Calculated properties

- tetragonal Mn2AlPb (I4mm, No. 107): DFT-LDA (remark: doubtful: differences from other cells or methods may come from unequal k-meshes, smearings or other settings) minimum optical phonon frequency ω_min at the Γ point (imaginary modes negative) 62.97 1/cm
- hexagonal MgCu3B (P63/mmc, No. 194): DFT (PBEsol) minimum optical phonon frequency ω_min at the Γ point (imaginary modes negative) -128.8 1/cm
- triclinic PtSe2Br6 (P-1, No. 2): rVV10 minimum optical phonon frequency ω_min at the Γ point (imaginary modes negative) 37.50 1/cm
- rhombohedral CS14 (R-3m, No. 166): HSE06+D3 minimum optical phonon frequency ω_min at the Γ point (imaginary modes negative) 27.17 1/cm